Calculated properties

orthorhombic Mg-Fe-Pd-Pt compound MgFePdPt [Pmmm, orthorhombic], (1+1) SL / PBEsol+DMFT / largest lasting moment of a d shell in the paramagnet: 2.804 μB / largest instantaneous moment of a d shell: 2.925 μB
NiIr2Si2 [P-3m1] / PBEsol / formation energy: -0.59 eV per atom
tetragonal zirconium nickel silicide (ZrNi2Si2) [I4/mmm, tetragonal] / r2SCAN / formation energy: -0.85 eV per atom
monoclinic B4SbAsP2 [Pm, monoclinic], (1+1) SL / PBEsol (remark: doubtful: the gap is so narrow that the bands may be inverted) / electron effective mass: 0.29 electron masses
MoWCoNi [P4/mmm], 2 + 2 superlattice / PBEsol / volume: 12.8 Å³ per atom
rhombohedral Pt-Mg-Ag compound Pt2Mg3Ag3 [R-3m, rhombohedral], (1+1) SL / PBEsol / elastic Debye temperature: 268.5 K
orthorhombic rubidium aluminum sulfide (RbAlS2) [Ama2, orthorhombic] / r2SCAN (remark: doubtful) / hole mass (harmonic mean over directions): 2.482 m_e
MgAu3 [Pmmn] / MGGAC / density of states within about 0.4 eV of the Fermi level: 0.276 states/eV per atom
monoclinic strontium cerium zirconium nitride (Sr2CeZrN4) [P2/m, monoclinic], (1+1) SL / HSE06 / calculated band gap: 1.33 eV
TaNbTe4 [P3m1], 4 + 4 superlattice / r2SCAN+D3(BJ) / formation energy: -0.46 eV per atom
monoclinic Cr-Ir-Co compound CrIrCo [P21/m, monoclinic] / MACE-MPA-0 (machine-learned potential) / shear modulus (Hill average): 134.0 GPa / Young's modulus (Hill average): 340.8 GPa / highest zone-centre vibration of the computed cell: 214.9 cm⁻¹ / Poisson's ratio (Hill average): 0.271 / longitudinal speed of sound in a polycrystal: 5.538 km/s / transverse speed of sound in a polycrystal: 3.103 km/s
Hf3Zr3CN [P312], 2 + 2 superlattice / LDA / density of states within about 0.4 eV of the Fermi level: 0.802 states/eV per atom
orthorhombic phosphonitrilic chloride (PNCl2) [Cmc21, orthorhombic] / DD-r2SCANH / calculated band gap: 8.09 eV
ScInN2 [P-4m2], 1 + 1 superlattice / r2SCAN / calculated band gap: 1.62 eV
Ca2ZnCdP2 [Cm], 1 + 1 superlattice / HSE06 / onset of strong absorption (10 per μm): 2.419 eV / reflectance at 589 nm: 33.26 % / refractive index at 589 nm: 3.721 / extinction coefficient at 589 nm: 0.121 / refractive index at 193 nm: 1.131 / extinction coefficient at 193 nm: 1.972
HfZrB4 [P6/mmm], 2 + 2 superlattice / TM / formation energy: -1.12 eV per atom